Simulation summary

K₂Mg₂SbBi [Pmma]; r2SCAN meta-GGA; volume per atom: 33 A^3/atom
AgCuSeO4 [I-4]; r2SCAN meta-GGA; density of electronic states g(E) within roughly 0.2 eV on either side of the Fermi level: 0.335 states/eV per atom